| Formula | Symmetry | System | Method | Remark | Result |
|---|---|---|---|---|---|
| AlMo₃Si₂N₈H₃O | Cm | - | r2SCAN+D4 | - | incompressibility 165 GPa |
| SnCaCs₂Br₆(211̄) | P2₁/c | - | r2SCAN+rVV10 | - | surface energy 0.27 J m⁻² |
| SrRuSi2 | Cmcm | (010) surface | DFT (r2SCAN) | - | work function φ 4.65 eV |
| AgS₂ | Pbcm | - | r2SCAN+rVV10 | - | magnetic moment per atom 0.00 μB/atom |
| Mg₃N₂ | Ia3̄ | - | r2SCAN, without spin-orbit coupling, at 300 K | - | conduction-band density of states effective mass 0.22 m0; DOS effective mass md* for holes 15.70 m0 |
| LiLaAg15Ga8Al7Se32 | P2 | compare: mixture | PBEsol against the same mixture relaxed again | - | PBEsol energy relative to the mixture of competing phases 26 meV/atom |
| AcI₃ | P6₃/mmc | - | hybrid DFT (HSE06) | - | calculated direct gap Eg^dir 2.95 eV |
| Ag₂CsTe₂ | P4/nmm | - | DFT (r2SCAN) | - | *HCOO adsorption energy ΔE from r2SCAN -1.02 eV |
| BaGe | P2₁/c | - | DFT (r2SCAN) | - | ΔEf -0.66 eV atom⁻¹ |
| Bi₄O₇ | P1̄ | - | r2SCAN+D4 | - | ΔEf -1.25 eV atom⁻¹ |
| Zn20Ge2Si18AsN39 | P1 | - | DFT (r2SCAN) | - | ΔEf -0.82 eV atom⁻¹ |
| HfRhAl₆Ag₈F₃₂ | P1̄ | - | DFT (r2SCAN) | the magnetic order is undecided | magnetic moment per atom 0.02 μB/atom |
| Rh₂MgCa₆ | Immm | - | r2SCAN+rVV10 | - | incompressibility 34 GPa |
| NbZr₂C₃ | Immm | - | DFT (r2SCAN) | - | magnetic moment per atom 0.00 μB/atom |
| Ga₂Ni₉Fe | P3̄m1 | - | DFT (r2SCAN) | - | mean atomic volume 11.0 Å^3/atom |
| Pt₄ThK | R3̄m | - | DFT (r2SCAN) | - | incompressibility 119 GPa |
| SnCdRb₂S₄ | C2/c | - | hybrid DFT (HSE06) | - | calculated direct gap Eg^dir 2.56 eV; calculated band gap including spin-orbit coupling 2.56 eV |
| Zr₄CN₃ | Pm3̄m | - | DFT (r2SCAN) | - | crystallographic density Dx 7.07 g/cc; energy above the convex hull of competing phases 5 meV/atom; cohesive energy 7.33 eV atom⁻¹; N(EF) 0.29 per eV per atom |
| Y₆Cs₂Ge₅Se₇ | P1 | - | DFT (r2SCAN) | - | mean atomic volume 29.7 Å^3/atom |
| TiHf₂₃O₂₄N₁₆(100) | Pmm2 | - | DFT (r2SCAN) | - | surface energy 1.66 J m⁻² |
| PtZn₃₅Te₃₆ | Pmm2 | - | r2SCAN+rVV10 | - | crystallographic density Dx 5.82 g/cc; energy above the convex hull of competing phases 28 meV/atom; cohesive energy 2.66 eV atom⁻¹; N(EF) 0.08 per eV per atom |
| Re₃W₂₅GeAs | P4mm | - | DFT (r2SCAN) | - | ΔEf 0.04 eV atom⁻¹ |
| Sr3NiNb2O9 | P-3c1 | - | a learned potential, on slabs that it relaxed and DFT didn't | - | average surface energy of the equilibrium crystal shape from slabs relaxed with a machine-learned potential rather than DFT 1.39 J m⁻²; surface area share of the dominant form in the equilibrium morphology (slabs relaxed by ML potential, not DFT) 32 %; equilibrium morphology flatness from MLFF-optimised slabs without DFT re-optimisation 1.1; Wulff shape elongation (MLIP-relaxed slabs, no DFT relaxation) 1; Wulff particle sphericity Ψ (surface slabs relaxed by a machine-learning force field, not DFT) 0.97 |
| Ni₁₇Ti₆Ge₄Si₃ | Fmm2 | - | DFT (r2SCAN) | - | modulus of rigidity (G) 93 GPa; elastic modulus (E) 243 GPa |
| Ni₁₇Ca₂ | R3̄m | - | DFT (r2SCAN) | - | site magnetic moment (max.) 0.74 Bohr magnetons; net magnetization 0.51 T; magnitude of the spin polarization at the Fermi level 67 %; energetic preference for ferromagnetism over the lowest-lying alternative ordering 48 meV per magnetic atom |
| LuLaSe₃ | Pnma | - | r2SCAN+rVV10 | - | crystallographic density Dx 6.84 g/cc; energy above the convex hull of competing phases 5 meV/atom; cohesive energy 5.61 eV atom⁻¹ |
| Ir₃Si₂(011̄1) | P3̄m1 | - | DFT (r2SCAN) | - | surface energy 2.28 J m⁻² |
| Ga₆AuAg₂Li₃O₁₂(21̄1̄2) | P3̄1m | - | DFT (r2SCAN) | - | surface energy 0.87 J m⁻² |
| SnHfO₃ | P2₁/c | - | hybrid DFT (HSE06) | - | mean atomic volume 15.8 Å^3/atom |
| Au₂SiTe₃ | Cmc2₁ | - | hybrid DFT (HSE06) | - | mean atomic volume 36.2 Å^3/atom |
| Sc₆AsTe₇I₇ | R32 | - | r2SCAN+D4 | - | calculated energy gap 1.54 eV |
| SnHfOs₂(311) | Fm3̄m | - | r2SCAN+rVV10 | - | surface energy 2.88 J m⁻² |